[CAM-B3LYP] hexagonal zinc telluride [P63mc, no. 186], substitutional Fe on the Zn site (Fe_Zn), 5.56% Fe: theoretical highest occupied to lowest unoccupied eigenvalue gap = 4.877 eV, total magnetization of the cell = 4 μ_B, largest local magnetic moment (spin contribution) = 3.490 μ_B
[HSE06] BaCuCrTe3 [P21/m, no. 11], neutral vacancy on the Te sublattice (V_Te) (next to 1 Cr and 3 Cu), 24-atom cell: theoretical widest band gap in the vicinity of the Fermi level = 0.584 eV, theoretical highest occupied to lowest unoccupied eigenvalue gap = 0.584 eV, total magnetization of the cell = 12 μ_B, largest local magnetic moment (spin contribution) = 3.623 μ_B
[r²SCAN] ilmenite-type zinc metasilicate, substitutional Rh on the Si site (Rh_Si), 1 in 8: theoretical widest band gap in the vicinity of the Fermi level = 2.877 eV
[r²SCAN] RuPt2 [I4/mmm, no. 139]: average volume per atom = 14.7 Å3/atom
[HSE12s+SOC] Ba2AuN [R-3m], (11-20) surface, 6.0 Å film: EA = 2.29 eV
[r2SCAN+D3(BJ)-ATM] (11-20)-oriented Ge3C surface [R-3m, no. 166], 9.1 Å film: mean density of states in a window of roughly ±0.2 eV centred on E_F = 0.313 states/eV per atom
[PBEsol] TaNbNi2Si4 [P4mm]: average volume per atom = 13.5 Å3/atom
[PBEsol] (010)-oriented BaScCuSe3 surface [P21/m, no. 11], 6.0 Å film: EA = 3.56 eV
[MACE-MPA-0 (machine-learned potential)] Pu2Ni2Sn [P4/mbm, no. 127] (remark: not the ground state): average volume per atom = 20.1 Å3/atom
[BEEF-vdW] (11-20)-oriented SrMnTeO6 surface [P312, no. 149], 5.1 Å film: largest local magnetic moment (spin contribution) = 2.539 μ_B
[PBEsol] (010)-oriented Ti2Nb3N5 surface [C2/m, no. 12], 8.6 Å film: theoretical energy gap = 0.00 eV
[mBEEF] ZrTaC2 [Pmmn]: formation enthalpy = -0.80 eV atom⁻¹
[SevenNet-0 (machine-learned potential)] Cd2SeTe [Pmn21], (100) surface, 6.7 Å film: surface energy = 0.21 J/m^2
[r²SCAN] (100)-oriented MgAgCu2 surface [I-4m2, no. 119], 3.8 Å film: mean density of states in a window of roughly ±0.2 eV centred on E_F = 0.391 states/eV per atom
[PBEsol+SOC] LiAg3Ru2O6 [C2/m, no. 12]: mean density of states in a window of roughly ±0.4 eV centred on E_F = 0.443 states/eV per atom, largest local magnetic moment (spin contribution) = 1.414 μ_B, largest magnitude of the atomic orbital moment μ_L = 0.039 μ_B
[HSE03] Mo3SiGe5 [C2, no. 5]: theoretical energy gap = 0.23 eV
[HSE06] Ba3Ta4O12 [Im-3m], Bi substituting for Ta, 1 in 8: ΔE_sub = 5.13 eV
[PBEsol] (001)-oriented Hf6Fe5Co surface [Immm, no. 71], 6.6 Å film (remark: doubtful): total magnetic moment per atom = 0.23 μB per atom
[HSE06] lithium hexahydridoplatinate(IV) (Li2PtH6) [Fm-3m, no. 225], (111) surface plane, 7.6 Å film: EA = 2.43 eV
[PBEsol] Zr5Ir3 [P63/mcm, no. 193], substitutional Rh on the Ir site (Rh_Ir), 1 in 12: ΔE_sub = 0.32 eV
[r²SCAN] TiNb2Mo4Al [R-3m], neutral Al-on-Nb antisite, 32-atom cell: average outward displacement of the defect's nearest neighbors = -0.013 Å, largest displacement magnitude among host-lattice atoms = 0.267 Å
[r²SCAN] Sc2TeSe [P63/mmc, no. 194], substitutional Cl on the Te site (Cl_Te), 1 in 8: ΔE_sub = 0.30 eV
[HSE06] MnFeCo5 [P2/m, no. 10]: mean density of states in a window of roughly ±0.4 eV centred on E_F = 0.319 states/eV per atom, DOS spin polarization near E_F = -34.94 %, largest local magnetic moment (spin contribution) = 3.469 μ_B
[r²SCAN] (100)-oriented BaPtIn3 surface [I4mm, no. 107], 7.1 Å film: electron work function = 3.57 eV